DFT results

At the r²SCAN+rVV10 level, an unsupported (001) nanosheet comprising 4 cationic layers of t-ZrO2 (P42/nmc) (indexed on a 3.6 × 3.6 × 5.2 Å cell, bare) (remark: not checked against measurements) shows a surface stress σs parallel to the 5.08 Å side of the cell (+ tensile, − compressive) of 1.85 N/m, a surface stress in the in-plane direction orthogonal to the 5.08 Å edge of the surface cell (positive values tensile) of 1.85 N/m and a magnitude of the surface stress fxy (x along the 5.08 Å cell edge) of 5.83 N/m.